Computed values

Calculations on Sr₃Zn₂As₄ in No. 12 with r2SCAN+rVV10 yield an elastic constant (C44) of 40.8 GPa, an elastic constant (C55) of 35.8 GPa, an elastic constant (C66) of 29.3 GPa, an elastic constant (C15) of 3.8 GPa, an elastic constant (C25) of -0.9 GPa and an elastic constant (C35) of 6.8 GPa.

Calculations on PtS4F in P-1 with r2SCAN+rVV10 yield a theoretical least direct gap of 2.01 eV and a theoretical band gap with spin-orbit coupling of 1.83 eV.